the reaction Ti(N(CH3)2)2(C2H5)Cl* → Ti(N(CH3)2)2(C2H4)Cl* + H* on Al-terminated γ-TiAl(110) / optB88-vdW//rev-vdW-DF2 (remark: this method puts whole depositions too far uphill) / ΔE_rxn (species adsorbed separately): 0.14 eV
loss of one H atom from adsorbed NH₂ to the Co(0001) surface, leaving NH* and H* / rev-vdW-DF2 (remark: not checked against measurements) / ΔE_rxn (species adsorbed separately): -0.47 eV